PdSrF4 (space group I4/mcm, no. 140), at the lattice parameters of BaPdF4; PBE; effective mass of electrons: 1.99 m₀
Mg6SSe5 (space group R3); PBEsol; effective mass of electrons: 0.20 m₀
ZrHf2S2Se4, atomically thin sheet, uniaxially strained in-plane by +1.5%, normal to a shortest lattice vector; r2SCAN (remark: doubtful); effective mass of electrons: 0.44 m₀
Li2Na2OTe (space group R3m, no. 160); r2SCAN; effective mass of electrons: 0.33 m₀
AlGaInP3 (space group Cm, no. 8); r2SCAN (remark: doubtful); effective mass of electrons: 0.36 m₀
K2As4S7 (space group C2/c); PBEsol; effective mass of electrons: 0.89 m₀
TaSbO5 (space group Pm, no. 6); AM05; effective mass of electrons: 0.47 m₀
GeZrO4 (space group Pc, no. 7), at the lattice parameters of HfZrO4; r2SCAN; effective mass of electrons: 0.94 m₀
Al3SbAs2O12 (space group C2, no. 5); PBE; effective mass of electrons: 0.68 m₀
ZnSiN2 (space group P3m1); LDA; effective mass of electrons: 0.28 m₀
ordered Sn0.5Si0.5O2 (space group R-3m, no. 166), at a pressure of 8 GPa; PBEsol; effective mass of electrons: 0.59 m₀
HfPbSr2O6 (space group Fm-3m, no. 225); MS2; effective mass of electrons: 0.31 m₀
VTaO5 (space group Pm, no. 6), at a pressure of 3 GPa; r2SCAN (remark: doubtful); effective mass of electrons: 1.06 m₀
pyrite-type MgTe2, +1.5% (111) biaxial strain; r2SCAN; effective mass of electrons: 0.56 m₀
CuMn2AsSe4 (space group Cm); PBEsol (remark: doubtful: the gap is so narrow that the bands may be inverted); effective mass of electrons: 1.11 m₀
HfSi5C6 (space group P3m1, no. 156); GFN1-xTB (tight binding); effective mass of electrons: 4.30 m₀